crystal, space group, case, method, remark, result
elemental ruthenium, P6₃/mmc, substitutional silver impurity (AgRu), optB86b-vdW on r2SCAN geometries, not checked against measurements, "dissolution energy of Ag, referenced to bulk Ag 1.87 eV"
tantalum(III) nitride, P6̄m2, ruthenium interstitial (Ruᵢ), PBEsol on r2SCAN geometries, not checked against measurements, "dissolution energy of Ru, referenced to bulk Ru 11.42 eV"
TiAl3, I4/mmm, "N trapped at a vacancy of Ti, N next to 4 Al and 1 Ti, including the vacancy's formation, N taken from NH3 with release of H2, removed Ti referred to the pure element", RPBE on rescaled r2SCAN geometries, not checked against measurements, heat of solution without zero-point correction 2.75 eV; solution energy including r2SCAN zero-point energy 2.32 eV
niobium subnitride, P3̄1m, "copper substituting for nitrogen (CuN), energetically preferred site among the inequivalent ones", r²SCAN, not checked against measurements, solution energy of Cu relative to bulk Cu and N₂ 6.09 eV